Calculated properties

[LAK on r²SCAN geometries] amorphous Ga-Zn-O with Ga:Zn = 2:1, O atom (bonded to 2 Ga and 1 Zn; to 3 Ga without the defect; 3.63 Å from the defect) at interstitial H (charge -1; as a hydroxyl; nearest metals Ga at 2.4 Å, Zn at 2.5 Å, Ga at 2.7 Å, Zn at 2.8 Å and Ga at 2.9 Å) (remark: such values missed their lab check; a learned potential made the glass; metals trap two of the electrons; includes a lasting rearrangement of the glass): C_Q (e²qQ/h) of ¹⁷O = 3.03 MHz
[r2SCAN] amorphous In-Zn-O with In:Zn = 5:1, O atom (bonded to 3 In and 1 Zn; 3.41 Å from the defect) at an O vacancy with one H 2.1 Å away (charge -1; as H on metal; the missing O was bonded to 3 In; the metals nearest to the vacant site are In at 1.7 Å, In at 1.8 Å, In at 2.2 Å, In at 3.6 Å and In at 3.9 Å) (remark: such values missed their lab check; a learned potential made the glass; the structure isn't a minimum in HSE06; metals trap two of the electrons, and in HSE06 such forms are almost never as stable as charge +1; the sign means little, as η is near 1): C_Q (e²qQ/h) of ¹⁷O = 3.27 MHz, electric-field-gradient (EFG) asymmetry η = 0.92
[LAK on r²SCAN geometries] InGaZnO4 (amorphous), O atom (bonded to 3 In and 1 Zn; 2.69 Å from the defect) at an O vacancy holding one H (charge -1; as H on metal; the missing O was bonded to 3 In and 1 Zn; nearest metals In at 2.1 Å, In at 2.1 Å, In at 2.4 Å, Zn at 2.4 Å and Zn at 3.0 Å) (remark: such values missed their lab check; a learned potential made the glass; it may ionize in a larger cell; metals trap two of the electrons, and in HSE06 such forms are almost never as stable as charge +1): C_Q (e²qQ/h) of ¹⁷O = 2.06 MHz
[r2SCAN] amorphous Ga-Zn-O with Ga:Zn = 1:2, O atom (bonded to 1 Ga and 2 Zn; 3.34 Å from the defect) at an O vacancy (charge 0; the missing O was bonded to 1 Ga and 3 Zn; nearest metals Zn at 1.4 Å, Ga at 1.7 Å, Zn at 2.5 Å, Zn at 2.7 Å and Zn at 2.8 Å) (remark: such values missed their lab check; a learned potential made the glass): C_Q (e²qQ/h) of ¹⁷O = 4.89 MHz, electric-field-gradient (EFG) asymmetry η = 0.14
[HSE06 on r²SCAN geometries] amorphous In-Ga-Zn oxide (In:Ga:Zn = 1:1:2), O atom (bonded to 2 In and 2 Zn; 2.90 Å from the defect) at an O vacancy with one H 3.4 Å away (charge -1; as H on metal; the missing O was bonded to 1 Ga and 3 Zn; the metals nearest to the vacant site are Zn at 1.5 Å, Ga at 1.6 Å, Zn at 2.8 Å, Zn at 3.3 Å and Zn at 3.4 Å) (remark: such values missed their lab check; a learned potential made the glass; metals trap two of the electrons, and in HSE06 such forms are almost never as stable as charge +1): C_Q (e²qQ/h) of ¹⁷O = 2.12 MHz
[HSE06 on r²SCAN geometries] amorphous In-Ga-Zn oxide (In:Ga:Zn = 2:3:1), O atom (bonded to 1 In and 2 Ga; 3.95 Å from the defect) at an O vacancy (charge 0; the missing O was bonded to 2 In and 2 Ga; nearest metals Ga at 1.6 Å, In at 2.0 Å, In at 2.2 Å, Ga at 2.2 Å and Zn at 3.5 Å) (remark: such values missed their lab check; a learned potential made the glass): C_Q (e²qQ/h) of ¹⁷O = 6.02 MHz
[LAK on r²SCAN geometries] amorphous Ga-Zn oxide (Ga:Zn = 1:1), O atom (neighbours Ga at 1.91 Å (which has 4 O), Zn at 1.96 Å (3 O), Zn at 2.07 Å (4 O), Zn at 2.14 Å (4 O); 3.06 Å from the defect) at an O vacancy with one H 2.2 Å away (charge -1; as H on metal; the missing O was bonded to 1 Ga and 3 Zn; the metals nearest to the vacant site are Ga at 1.5 Å, Zn at 1.7 Å, Zn at 1.8 Å, Zn at 2.0 Å and Ga at 3.3 Å) (remark: such values missed their lab check; a learned potential made the glass; metals trap two of the electrons): C_Q (e²qQ/h) of ¹⁷O = 1.63 MHz, electric-field-gradient (EFG) asymmetry η = 0.35
[r2SCAN] amorphous InGaZnO_x (In/Ga/Zn molar ratio 4/1/1), O atom (bonded to 2 In and 1 Ga; 3.52 Å from the defect) at interstitial H (charge +1; as a hydroxyl; nearest metals Zn at 2.3 Å, Ga at 2.5 Å, In at 2.6 Å, In at 3.4 Å and In at 3.4 Å) (remark: such values missed their lab check; a learned potential made the glass; includes a lasting rearrangement of the glass): C_Q (e²qQ/h) of ¹⁷O = 4.62 MHz, electric-field-gradient (EFG) asymmetry η = 0.61
[r²SCAN with semicore states] amorphous In-Ga-O with In:Ga = 2:1, O atom (bonded to 3 In and 1 Ga at 1.93 to 2.41 Å), quenched structure 4, no defects (remark: such values missed their lab check; a learned potential made the glass): C_Q (e²qQ/h) of ¹⁷O = -2.68 MHz
[LAK on r²SCAN geometries] amorphous In-Ga oxide (In:Ga = 3:1), O atom (bonded to 2 In and 1 Ga; to 3 In and 1 Ga without the defect; 3.27 Å from the defect) at interstitial H (charge +1; as a hydroxyl; nearest metals In at 2.7 Å, In at 2.7 Å, In at 2.8 Å, In at 2.9 Å and In at 3.0 Å) (remark: such values missed their lab check; a learned potential made the glass; includes a lasting rearrangement of the glass): C_Q (e²qQ/h) of ¹⁷O = 4.41 MHz
[HSE06 on r²SCAN geometries] amorphous In-Ga-O with In:Ga = 1:1, O atom (bonded to 3 In; 3.19 Å from the defect) at an O vacancy with one H 3.2 Å away (charge -1; as H on metal; the missing O was bonded to 1 In and 2 Ga; the metals nearest to the vacant site are In at 1.7 Å, Ga at 1.7 Å, Ga at 2.2 Å, Ga at 2.6 Å and Ga at 3.5 Å) (remark: such values missed their lab check; a learned potential made the glass; metals trap two of the electrons, and in HSE06 such forms are almost never as stable as charge +1; includes a lasting rearrangement of the glass): C_Q (e²qQ/h) of ¹⁷O = 5.97 MHz
[r2SCAN] amorphous In-Zn-O with In:Zn = 1:5, O atom (bonded to 2 In and 1 Zn; to 2 In and 2 Zn without the defect; 1.55 Å from the defect) at interstitial H (charge +1; as a hydroxyl; nearest metals Zn at 2.3 Å, Zn at 2.4 Å, Zn at 2.5 Å, Zn at 2.6 Å and Zn at 3.1 Å) (remark: such values missed their lab check; a learned potential made the glass): C_Q (e²qQ/h) of ¹⁷O = 2.84 MHz, electric-field-gradient (EFG) asymmetry η = 0.20